Computed values

AuAg (P4/mmm) was studied in PET-OMAD-S (machine-learned potential), where its energy of formation equals -0.06 eV per atom. Measurements on Ag0.5Au0.5 (alloy, Fm-3m) find a formation enthalpy of -0.95 kcal/mol (solid solution).
Within GGA-PBE, NiTiGe (Pnma) (remark: doubtful: it includes the strain energy of another functional's geometry) is found to have an energy of formation of -0.63 eV per atom.